DFT results

| formula | space group | case | functional | remark | result |
|---|---|---|---|---|---|
| Ta interstitial in a-Ta50C25N25 | - | initial guess: largest voids, structure relaxed, mean across sites | PBEsol on r²SCAN geometries | the same calculation in r2SCAN missed its lab check; a learned potential made the glass; a lower path may be missing; the glass settled further at some sites; other atoms move most in some hops; single hops understate the barrier to diffusion | lowest barrier for a single hop 2.55 eV; saddle-point solution energy of the lowest-barrier hop vs. bulk Ta 1.90 eV |
| tungsten substituted for nickel at the (110) twin boundary in MnP-structured NiSi | - | solute coverage of 2.94 nm⁻² | r²SCAN | - | shortest W–Si interatomic distance 2.41 Å; shortest W–Ni interatomic distance 2.55 Å; Bader partial charge on the W solute 0.25 e; additional expansion perpendicular to the boundary plane vs. the clean boundary 0.16 Å |
| He–O pair (neutral atoms, isolated) | - | lowest-energy state found, μ > 0 for O(δ+) polarity | scalar-relativistic r²SCAN | - | dipole moment at a separation of 0.6 Å -2.29 D; dipole moment at a separation of 0.7 Å -2.32 D; dipole moment at a separation of 0.8 Å -2.24 D; dipole moment at a separation of 0.9 Å -2.09 D; dipole moment at a separation of 1 Å -1.89 D; dipole moment at a separation of 1.1 Å -1.68 D |
| dissociative electron attachment to gas-phase GeH3(NH2) producing GeH3⁻ and NH2 | - | - | ωB97M-V//ωB97X-D3(BJ) | not checked against measurements | thermodynamic energy threshold E_thr at 0 K 1.89 eV |
| tetragonal (P42/nmc) HfO2 with Sr on 3.12% of the cation sites and compensating vacancies on 1.56% of the O sites | - | clamped to the polar phase's (001) plane at -2% biaxial strain, in its own lowest orientation, one quasi-random Hf31SrO63 cell | HSE06 on r²SCAN+rVV10 geometries | not checked against measurements; the tetragonal cell is distorted, and is tetragonal only on average | computed energy gap (counting any defect levels) 5.99 eV |
| a vacancy of S beside a vacancy of S in the same plane in free-standing monolayer MoSSe (Janus 2H) | - | - | dielectric-dependent range-separated hybrid r²SCAN | such values missed their lab check | (2-/-) level relative to the valence band maximum 2.73 eV; (2-/-) level's depth below the conduction band minimum -0.14 eV; Fermi-level position of the -1/-2 charge-state transition, with the vacuum level as zero -3.60 eV |
| sublimation 1/3 Ga3(NMe2)3H6(s) → GaC2H8N(g) | - | molecular solid, P21/c, 4 f.u. per primitive cell | r²SCAN+rVV10//rev-vdW-DF2 | the same calculation in rev-vdW-DF2 missed its lab check on differences between like compounds | sublimation energy at 0 K without ZPE 139.6 kJ mol⁻¹; molar sublimation enthalpy Δ_subH_m(298 K) 133.1 kJ mol⁻¹ |
| gaseous Sn(CH2Ph)Cl3 | - | name: (benzyl)trichlorotin | ωB97X-D3(BJ) | - | Sn–C distance (center to ligand) 2.118 Å; Sn–Cl distance (center to ligand) 2.301 Å; smallest C–Sn–Cl valence angle 111 °; maximum C-Sn-Cl angle 113 °; Cl–Sn–Cl angle 107 ° |
| TiN(001)/amorphous HfO2/TiN(001) with an excess of 5.2 O atoms nm⁻² | - | Ti atom (bonded to 2 O at 1.85 to 2.20 Å and 4 N at 2.07 to 2.15 Å; bonded to the added O; in the electrode's outer plane) at O on N's site (in the electrode's outer plane) in a stack | r²SCAN ΔSCF | atoms' shifts narrowly missed their lab check; one small model of the interface; the stack has a lower, rebuilt form | Ti 2p3/2 BE (vs. E_F, calibrated to one measured line) 455.73 eV; Ti 2p XPS peak shift on the binding-energy scale, measured from the mean position inside the defect-free electrode 0.67 eV |
| AlAs (aluminum arsenide) | - | P interstitial (P_{i}) | HSE | a lower state may be missing; a further charge may be stable; this method missed its lab check | lowest stable charge state q -1 e |
| Cu5Pd5B2 | F-43m, cubic | geometry optimized at the r²SCAN level | r²SCAN + Boltzmann transport with a constant mean free path | this method missed its lab check; may not be converged; the bands' parts of the mean Hall coefficient nearly cancel, so unequal scattering could change even its sign | low-field ordinary Hall constant at 295 K (positive if hole-like) -1.99 ×10⁻¹⁰ m³/C |
| the reaction RhHCl2* + H* → RhCl2* + H2* on Al/Rh-terminated RhAl(110) | - | - | rev-vdW-DF2 | this method missed its lab check | E_act vs. separately adsorbed reactants 0.74 eV |
| amorphous In-Ga-Zn oxide (In:Ga:Zn = 2:1:2) | - | Zn atom (bonded to 4 O; 3.59 Å from the defect) at an O vacancy holding one H (charge +1; as H on metal; the missing O was bonded to 3 In and 1 Ga; nearest metals Ga at 1.9 Å, In at 2.2 Å, In at 2.4 Å, In at 2.5 Å and Ga at 3.4 Å) | r²SCAN | not checked against measurements; a learned potential made the glass; without the cell's charged background, about 0.2 eV higher per unit of positive charge; with the core hole its sign may differ | initial-state chemical shift of the Zn 1s binding energy from its mean in the defect-free film 0.38 eV; initial-state Zn 1s core-level binding energy shift relative to the same atom in the defect-free structure 0.05 eV |
| wurtzite Al0.67Sc0.33N with 4.17% of the anions replaced by P | - | fully relaxed Al32Sc16P2N46 supercell, one special quasi-random structure | r²SCAN+rVV10 | - | average Bader charge per Al atom 2.49 e; average Bader charge per Sc atom 1.88 e; average Bader charge per N atom -2.29 e; average Bader charge per P atom -2.09 e |
| Mo adatom on freestanding N-doped divacancy graphene with 4 N atoms substituted at the vacancy edge | - | - | HSE06+rVV10 on r²SCAN+rVV10 geometries | not checked against measurements; leaving the opening costs more | activation energy for penetration of the sheet from the site where it lands 0.20 eV |
| the gas-phase dissociative electron attachment e⁻ + CH2=C=O → CHCO⁻ + H | - | parent molecule: ketene | PBE0-D3(BJ)//ωB97X-D3(BJ) | not checked against measurements | thermodynamic energy threshold E_thr at 0 K 2.23 eV |
| titanium-doped Hf0.5Zr0.5O2, antipolar orthorhombic phase (Pbca), dopant concentration 6.25% of cation sites | - | epitaxial constraint: polar phase (111), biaxial strain +1%, orientation of lowest energy for this phase, 1 SQS, Hf15Zr15Ti2O64 | HSE06 on r²SCAN+rVV10 geometries | not checked against measurements | computed energy gap (counting any defect levels) 4.58 eV |
| the aqueous cleavage of the Sn-O bond of Sn(CH3)(OH)2-OSn(OH)2CH3 (a cluster model of a tin-oxo resist) by NH3 | - | 3 further explicit waters, etchant at 1 mol/L, a path on which the metal first binds the new group | LC-ωPBE-D3(BJ)/SMD//B3LYP-D4 | this method missed its lab check; the change with temperature is unreliable; the metal has fewer neighbors than in many solids, so may react far more easily than its film; the metal may hold too few waters; ωB97M-V's barriers on metals are below measured ones; forms with a further bridge, which can be much lower, were left out | log10 of the Eyring rate constant per bond (s⁻¹) at 80 °C and 1 M etchant 8.0 |
| β-Si3N4(0001) with 6.0 × 10¹⁴ NH2/cm² and 6.0 × 10¹⁴ NH/cm² | - | etch step (*N)ZrF3 + HF(g) → *NH + ZrF4(g) (HF breaking the last Zr-N back bond; once the site has reacted with 2 HF; Zr in place of the reacting Si atom; the site also has a dative bond to *NH2), lateral cell size: 1.50 nm² | transition-state theory on rev-vdW-DF2//r²SCAN+rVV10 | r2SCAN+rVV10 missed its lab check on barriers; a lower adsorbed state, with the proton already passed, may exist; the products lie above the transition state | decadic logarithm of the barrier-crossing rate constant in s⁻¹ from the adsorbed state at 25 °C -3.9; decadic logarithm of the barrier-crossing rate constant in s⁻¹ from the adsorbed state at 250 °C 3.1; decadic logarithm of the barrier-crossing rate constant in s⁻¹ from the adsorbed state at 600 °C 6.9 |
| the gas-phase ion-pair formation e⁻ + ScMe2(OH) → ScMe2⁺ + OH⁻ + e⁻ | - | - | B2GP-PLYP-D3(BJ)//ωB97X-D3(BJ) | not checked against measurements | thermodynamic energy threshold E_thr at 0 K 9.90 eV |
| trimethylsilylated α-cristobalite SiO2(101) with 2.4 OSiMe3 and 2.4 OH per nm² | - | etch step (*O)Si(CH3)3 + FNO(g) → (*O)SiF(CH3)2 + CH3(NO)(g) (FNO replacing CH3), in-plane supercell area: 1.63 nm2 | ωB97M-V//r²SCAN+rVV10 with a CCSD(T) cluster correction | not checked against measurements; a structure isn't fully relaxed | energy change from the separated reactants to the products as adsorbed, desorption not included -2.56 eV |
| bare TiN(100) | - | surface Ti atom (bonded to 5 N, and to O of the adsorbate; 0.2 Å above the adsorbate-free surface's top heavy atom) beside intact adsorbed OH, coverage 0.86 per nm² | r²SCAN ΔSCF on r²SCAN+rVV10 geometries | its lab check passed, but had no case like this | E_B(Ti 2p3/2) − E_B(substrate Ti 2p3/2) 0.85 eV; initial-state contribution to the Ti 2p3/2 core-level shift relative to the substrate peak 0.80 eV; Ti 2p3/2 core-level shift from the substrate line (final-state part only) 0.05 eV |
| diamond cubic Si | Fd-3m | Hf on Si's site, neutral, Hf relaxed off the site | r²SCAN | - | d(Hf–Si) for the 3 closest Si neighboring Hf or its starting site 2.53 Å; spring constant for stretching between hafnium and each of the 3 closest silicon atoms adjacent to it or to its initial position 10.2 eV/Å²; Hf–Si distance (4th nearest Si among the neighbors of Hf and of its original site) 2.79 Å; longitudinal spring constant between hafnium and its 4th nearest silicon atom among the neighbors of its relaxed and initial positions 4.4 eV/Å² |
| bare W(110) slab | - | reaction SiH3(NiPr2) → SiH2(NiPr2)* + H* (SiH3(NiPr2) = (diisopropylamino)silane) at a full inhibitor layer of aniline (bound by aniline → C6H6N* + ½ H2; 2.0 per nm²), less one molecule per cell,, 1.48 nm² periodic slab model | r²SCAN+rVV10 | other bonds change too | Si–H distance between the reacting atoms in the transition state 1.90 Å; H–W distance between the reacting atoms in the transition state 1.80 Å |